[r2SCAN shifted to the HSE06 gap] Y2MgRhO6 in P2_1/c: α_direct at λ = 589 nm = 32 per μm
[r2SCAN shifted to the HSE06 gap] SbP2O7 in P21: α_direct at λ = 589 nm = 17 per μm
[r2SCAN+U shifted to the HSE06 gap] NaV2O4 in C2/c: α_direct at λ = 589 nm = 22 per μm